Computed values

1. Ca4Zn3CdSi4 [Imm2, #44]: PBEsol formation energy -0.44 eV per atom
2. Rb2AcBiS4 [P2/m, #10]: MACE-MPA-0 (machine-learned potential) formation energy -1.34 eV per atom
3. ZrNbSi [Ima2, #46]: r2SCAN formation energy -0.72 eV per atom
4. CaSnAs2O8 [C2/m, #12]: MACE-MPA-0 (machine-learned potential) formation energy -1.87 eV per atom
5. VNb2W3 [P4/mmm]: PET-MAD-S 1.6 (machine-learned potential) formation energy -0.02 eV per atom
6. AuBe5-type HfNi5: RPA@PBEsol (remark: doubtful: it includes the strain energy of another functional's geometry) formation energy -0.30 eV per atom
7. Na4Be4AsP3 [Imm2, #44]: HSE06 formation energy -0.53 eV per atom
8. Hg2Ge2P3As [C2, #5]: PBEsol formation energy 0.01 eV per atom
9. Hg3ZnTe4 [R3m, #160]: PBEsol+D3(BJ) formation energy -0.03 eV per atom
10. CaAu2GeS2Se2 [C2, #5]: r2SCAN+D3(BJ) (remark: doubtful: it includes the strain energy of another functional's geometry) formation energy -0.73 eV per atom
11. LaRu2Sb2 [I4/mmm]: WC formation energy -0.42 eV per atom
12. Y2ZnIn [P4/mmm, #123]: HSE06 formation energy -0.52 eV per atom